Simulation summary

Within PET-OMat-S+D3(BJ) (machine-learned potential), ZnCdTe2 (space group P-4m2) is found to have an energy of mixing from CdTe and ZnTe in the F-43m structure of 8.804 meV/atom.